First-principles data

Sr4Cu3ScO8 in P4/mnc, no. 128 was studied in r2SCAN, where its calculated least direct gap equals 0.90 eV.
Within r2SCAN+U, Fe2F7 in I4/mmm, no. 139 is found to have a calculated least direct gap of 0.57 eV.